According to r²SCAN+rVV10//rev-vdW-DF2, dissociation of adsorbed SiBr3CH3 into SiBr2CH3* and Br* on Si-terminated t-WSi2(112) (tetragonal) (remark: not checked against measurements) has a reaction energy (each species adsorbed separately) of -1.64 eV. At the HSE06 on r²SCAN geometries level, an O atom (bonded to 2 In and 1 Ga; to 3 In and 1 Ga without the defect; 3.63 Å from the defect) at an O vacancy holding two H (charge 0; as two H on metals; the missing O was bonded to 3 In and 1 Ga; nearest metals In at 2.2 Å, In at 2.2 Å, In at 2.2 Å, Ga at 2.3 Å and In at 3.1 Å) in amorphous phase of In-Ga-Zn-O with 4:1:1 cation stoichiometry (remark: such values missed their lab check; a learned potential made the glass) shows a quadrupole coupling C_Q of ¹⁷O of 3.11 MHz. At the RPBE + transition-state theory with a kT/h prefactor level, Si dangling bond (Ge, O, Si back bonds) near the interface in HfO2/SiO2/Si0.75Ge0.25(001) strained to match Si (0.6 Å into the Si0.75Ge0.25 from interface 1, the upper (001) face of Si0.75Ge0.25 against SiO2, total charge 0, reaction: Si-H + H2O → Si-OH + H2) (remark: one path at one site in one model; not checked against measurements) shows a log10 of the zero-point-corrected forward rate per second (at 125 °C) of -27.9 and a log10 of the zero-point-corrected forward rate per second (at 400 °C) of -11.0. According to LAK + defect scattering theory, off-center Pt on Ti's site in TiSi2 [Cmcm] (remark: not checked against measurements) has a residual resistivity in the dilute limit (averaged over directions) of 119 μΩ cm per at.%. At the r²SCAN+rVV10 level, the etch step (*O)2Si(OH)2 + H3PO4(g) → (*O)Si(OH)2(OPO(OH)2) + *OH (H3PO4 breaking the Si-O back bond) on hydroxylated (0001) surface of α-quartz SiO2 with 9.7 geminal Si-OH groups per nm² (simulation box with 1.44 nm² in-plane area) shows a length of the new Si-O bond in the product of 1.67 Å and a length of the new O-H bond in the product of 0.98 Å. At the r²SCAN+rVV10 level, pseudomorphic V on bare TiN(100) (2 monolayers) shows a work function of 3.88 eV, a shortest distance from the first layer to substrate N of 1.97 Å, a Bader charge per atom of the first layer of 0.20 e, a magnitude of the top layer's Hirshfeld spin moment per atom of 0.87 μB and a top layer's d-band centre relative to the Fermi level of 0.74 eV. According to DD-r²SCAN, substitutional manganese on the hafnium site (MnHf) in ordered Hf0.5Zr0.5O2 [Pc, No. 7] (total spin moment of 4 μB in the -1 charge state and 5 μB in the -2 charge state) (remark: the host also self-traps holes; such values missed their lab check) has a vertical emission energy if radiative (hole capture at charge -2) of 1.57 eV and a vertical photoionization energy (hole release from charge -1) of 4.54 eV. According to PBE0-D3(BJ)//ωB97X-D3(BJ), the gas-phase ion-pair formation e⁻ + NiH(acac) → Ni(acac)⁺ + H⁻ + e⁻ (acac: acetylacetonato) (remark: not checked against measurements) has a thermochemical threshold energy at 0 K of 8.88 eV. According to PBEsol on r²SCAN+rVV10 geometries, a substitutional Zr atom occupying the Nb site at the (11-20) wall between 180° domains in R3c LiNbO3 (Y-wall, charge state -1, defect site (0, 0, 0) in rhombohedral coordinates of the non-polar reference structure, 82 Å² wall area per defect) (remark: not checked against measurements; uncorrected for its images' field, which can attract the wall) has a binding energy to the wall (positive if they attract) of 0.058 eV and a size of its energy difference between the two domains of 0.003 eV. At the optB88-vdW//r²SCAN+rVV10 level, the reaction [C2H3O2]* + MoCl5 → Cl* + [C2H3O2]MoCl4* at a full inhibitor layer of acetic acid (bound by AcOH + OH* → C2H3O2* + H2O; 5.6 per nm²), less one molecule per cell, on Cu2O(100) with bridging OH at an areal density of 5.6/nm², standing in for copper's native oxide (1.43 nm² of surface per supercell) (remark: not checked against measurements; in the adsorbed product the ligand only bridges to the surface) shows a reaction energy (from the separated reactants to the adsorbed products) of -1.34 eV. At the rev-vdW-DF2//r²SCAN+rVV10 level, the etch reaction AlF3(s) + TMEDA(g) → AlF3(TMEDA)(g) (TMEDA = tetramethylethylenediamine) of bulk AlF3 [R-3c] (remark: only r2SCAN+rVV10 has a lab check's verdict) shows an overall reaction energy per atom removed of 0.84 eV. According to DLPNO-CCSD(T)/CBS//B3LYP-D4 plus ωB97M-V/SMD solvation, the aqueous reaction Si(OH)2(NH2)(N(SiH3)2) + H3PO4 → Si(OH)2(NH2)(OP(O)(OH)2) + SiH3(NHSiH3) (purely implicit solvation in pure water, undissociated molecules at 1 M) (remark: checked against only a few measurements) has a Gibbs energy of reaction at 25 °C of -46.3 kJ/mol. According to r²SCAN + a Boltzmann size-effect model, delta-Ni3Sb ((110) top surface, in-plane current perpendicular to [001], single crystal, fully diffuse surfaces, setting with a < b) (remark: not checked against measurements; its bulk resistivity comes from a calculation that missed its lab check) has a thin-film resistivity at 295 K (5 nm thick) of 23.4 μΩ cm, a thin-film resistivity at 295 K (10 nm thick) of 17.9 μΩ cm and a thin-film resistivity at 295 K (20 nm thick) of 15.1 μΩ cm. According to r²SCAN+rVV10, a parallel bilayer of H-MoTe2 sliding from AbA BcB to AbA CaC stacking (at -2% biaxial strain, sites lettered from the bottom, anions in capitals) (remark: not checked against measurements) has a lattice constant (fixed at the lone layer's with this strain) of 3.465 Å, a change in the electrostatic potential step (vacuum above minus below) of 83.7 mV, a switchable 2D polarization (half the magnitude of the change in the vertical dipole per area) of 0.371 pC/m, an interlayer binding energy of 21.49 meV/Å², a sliding barrier of 16.48 meV per unit cell and a sliding barrier per area of 1.585 meV/Å². At the DFT-HSE06 level, Y2C3 [I-43d, No. 220] (structure optimized with r2SCAN) shows a ballistic conductance per area (across the (001) plane) of 0.0994 ×10¹⁵ S/m², a ballistic conductance per area (across the (110) plane) of 0.101 ×10¹⁵ S/m² and a ballistic conductance per area (across the (111) plane) of 0.103 ×10¹⁵ S/m². At the r²SCAN+rVV10 with HSE06 band edges level, interstitial palladium (Pd_i) in ZB InP (remark: a lower state may be missing; less sure for a partly filled d or f shell) shows a transition level above valence band (+1/0) of 0.26 eV and a transition level below conduction band (+1/0) of 1.16 eV.